Simulation summary

* Ga5 P4 Sb1 (Cm, monoclinic): LDA conduction-band effective mass 0.24 m0
* Ca1 Cu2 S1 Se3 Sn1 (Cm, monoclinic): AM05 conduction-band effective mass 0.13 m0
* B7NP6 (I-4m2): PBEsol conduction-band effective mass 0.32 m0
* Ca1 Cl1 Se1 Tl1 (R3m, rhombohedral): r2SCAN+rVV10 conduction-band effective mass 1.13 m0
* Cl4 Hg1 Pb2 (C2/m, monoclinic): HSE06 conduction-band effective mass 0.33 m0
* Br3 Cs2 F1 H2 (Fmm2, orthorhombic): optB88-vdW conduction-band effective mass 0.36 m0
* Cu2 Ge1 Mg1 Te4 (I-42m, tetragonal): HSE06 (remark: doubtful) conduction-band effective mass 0.30 m0
* C4 La4 O3 S1 (Cm, monoclinic): r2SCAN+D3(BJ) (remark: doubtful) conduction-band effective mass 1.88 m0